Simulation summary

Crystal & Space group & System & Method & Result & measured \\
\hline
Ga$_2$PdRh & P4/mmm & - & r²SCAN & density 10.30 g/cm³; energy above competing phases 82 meV/atom; cohesive energy 4.40 eV/atom; states at Fermi level 0.47 per eV per atom & - \\
LaTiNbO6 & P212121 & - & r²SCAN & density 5.49 g/cm³; energy above competing phases 2 meV/atom; cohesive energy 6.96 eV/atom & - \\
Al$_5$Ru$_4$Ni & P4/m & - & r²SCAN & density 7.63 g/cm³; energy above competing phases 8 meV/atom; cohesive energy 5.53 eV/atom; states at Fermi level 0.64 per eV per atom & - \\
NiHfH$_3$ & R$\bar{3}$c & - & r²SCAN & density 10.60 g/cm³; energy above competing phases 230 meV/atom; cohesive energy 3.81 eV/atom; states at Fermi level 0.38 per eV per atom & - \\
orthorhombic CeBaO$_3$ & Pnma & - & r2SCAN+U & density 6.30 g/cm³; energy above competing phases -39 meV/atom & density = 6.355 g/cm³ (perovskite type, X-ray cell volume) \\
La3Ir3O11 & Pn-3 & - & r²SCAN & density 9.05 g/cm³; energy above competing phases -14 meV/atom; cohesive energy 5.99 eV/atom; states at Fermi level 0.19 per eV per atom & - \\
Pb$_4$Al$_2$AgZr$_7$HfN$_4$ & Pm & - & r²SCAN & density 8.48 g/cm³; cohesive energy 5.48 eV/atom; states at Fermi level 0.30 per eV per atom & - \\
Ag & C2/m & no spin & r2SCAN+rVV10 & density 9.77 g/cm³; cohesive energy 3.09 eV/atom; states at Fermi level 0.249 per eV per atom & Ag (Fm-3m): density = 10.5 g/cm³ (pure), cohesive energy = 284.9 kJ/mol, or 2.953 eV per atom \\
Cu$_2$Pt$_7$ & P$\bar{3}$1m & - & r²SCAN & density 18.90 g/cm³; energy above competing phases 25 meV/atom; cohesive energy 5.39 eV/atom; states at Fermi level 0.91 per eV per atom & - \\
Ba3GeO4 & R3m & - & r²SCAN & density 5.81 g/cm³; energy above competing phases 56 meV/atom; cohesive energy 5.20 eV/atom & - \\
Ni2Mo3O12 & C2/c & - & r2SCAN+U & density 3.75 g/cm³; energy above competing phases 128 meV/atom & - \\
Y5GaS4 & Cmcm & - & r2SCAN+rVV10 & density 4.98 g/cm³; energy above competing phases 33 meV/atom; cohesive energy 5.70 eV/atom; states at Fermi level 0.48 per eV per atom & - \\
alpha-Ti$_3$SiC$_2$ & - & - & r²SCAN & density 4.51 g/cm³; cohesive energy 6.58 eV/atom; states at Fermi level 0.358 per eV per atom & density = 4.53 g/cm³ (theoretical (X-ray) density) \\
Ir$_3$SrTe$_6$ & P$\bar{3}$1m & - & r²SCAN & density 7.82 g/cm³; energy above competing phases 109 meV/atom; cohesive energy 4.24 eV/atom; states at Fermi level 0.63 per eV per atom & - \\
Sc$_4$RbS$_6$ & P2$_1$/m & - & r²SCAN & density 2.87 g/cm³; cohesive energy 5.28 eV/atom; states at Fermi level 0.286 per eV per atom & - \\
Hf$_7$Al$_{15}$MgAsO$_{40}$ & Pm & - & r2SCAN0 & density 5.66 g/cm³; energy above competing phases 113 meV/atom & - \\